Calculated properties

Compound & Symmetry & Case & Method & Remark & Result & observed \\
\hline
LiCrTi$_{2}$N$_{4}$ (lithium chromium titanium nitride) & Imma & - & DFT-PBEsol & - & site magnetic moment (max.) 1.78 μB; magnetisation μ$_{0M}$ 0.00 T; magnitude of the spin polarisation P at the Fermi energy 0.00 %; energy of the lowest non-ferromagnetic order relative to the ferromagnetic state -167 meV per magnetic atom & - \\
La2IrO6 & P21/c & - & DFT (r2SCAN) & - & elongation ratio of the Wulff shape 1.07; flatness of the crystal's equilibrium form 1.07; Wulff area fraction of the main facet family 45 %; weighted surface energy of the Wulff shape 0.701 J/m^2; 5 nm particle formation energy -2.385 eV/atom; ECS sphericity 0.86 & - \\
rhombohedral dibismuth tritelluride & - & - & rev-vdW-DF2 & - & crystal density 7.62 g cm⁻³; energy relative to competing phases -55 meV/atom & density = 7.73 g/cm³ (tetradymite) \\
10H-ZnS & P63mc & - & hybrid DFT (HSE06) & - & theoretical band gap E$_{g}$ 3.39 eV & ZnS (sphalerite, F-43m): band gap = 3.6 eV \\
Ba$_{4}$PdSn$_{11}$O$_{16}$ (barium palladium tin oxide) & Pm & - & hybrid DFT (HSE06) & - & theoretical band gap E$_{g}$ 1.25 eV & - \\
β-tantalum oxide nitride & - & gap: G0W0, wavelength: 589, thickness: 500 & r2SCAN with independent particles and G0W0's gap, at 589 nm & - & index of refraction at λ = 589 nm (if hν is below the direct bandgap) 2.84; optical birefringence at λ = 589 nm (provided ħω is below the direct bandgap) 0.250 & - \\
Y$_{5}$Zn$_{2}$Bi intermetallic & I4/mcm & - & DFT (r2SCAN) & the magnetic order is undecided & site magnetic moment (max.) 0.05 μB; magnetisation μ$_{0M}$ 0.02 T; magnitude of the spin polarisation P at the Fermi energy 35 %; energy of the lowest non-ferromagnetic order relative to the ferromagnetic state 0.0 meV per magnetic atom & - \\
YFe$_{3}$ intermetallic & R-3m & - & DFT (r2SCAN) & - & average volume per atom 15.8 Å³ per atom & - \\
BaAu$_{2}$ intermetallic & P6/mmm & (11-22)-oriented surface & DFT (r2SCAN) & - & surface energy per unit area 0.56 J/m^2 & - \\
SnMg$_{2}$GeP$_{4}$ & I-4 & - & DFT (r2SCAN) & - & shear modulus μ 32 GPa; Young's modulus 83 GPa & - \\
NaBaMn$_{4}$As$_{4}$ (sodium barium manganese arsenide) & Cmmm & - & DFT (r2SCAN) & - & site magnetic moment (max.) 3.84 μB; magnetisation μ$_{0M}$ 0.00 T; magnitude of the spin polarisation P at the Fermi energy 0.00 %; energy of the lowest non-ferromagnetic order relative to the ferromagnetic state -334 meV per magnetic atom & - \\
HfZrO & P3m1 & (0001) surface & DFT (r2SCAN) & on the first side of (0001), next to Zr & E$_{a}$(NH$_{3}$* dissociation, r2SCAN) 0.50 eV; r²SCAN transition state energy for dissociative chemisorption of NH$_{3}$ -0.205 eV; r2SCAN dissociative adsorption energy of NH$_{3}$ (adjacent fragments) -2.58 eV & - \\
Cs$_{2}$CdFeC$_{6}$N$_{6}$ & Fm-3m & - & DFT (r2SCAN) & - & formation enthalpy -0.19 eV/atom & - \\
SrSmAlO4 & Cmcm & - & hybrid DFT (HSE06) & 4f levels left out & theoretical direct band gap 4.59 eV; theoretical band gap with SOC 4.59 eV & - \\
Pr$_{5}$Si$_{3}$ (praseodymium silicide) & I4/mcm & (112)-oriented surface & DFT (r2SCAN) & - & surface energy per unit area 0.98 J/m^2 & - \\
CaMn$_{2}$F$_{6}$ (calcium manganese fluoride) & P4$_{2}$/mnm & - & the RPA on formation and cohesion (on r2SCAN's orbitals) & from α-Mn and F2 molecules & RPA formation energy -3.31 eV/atom & - \\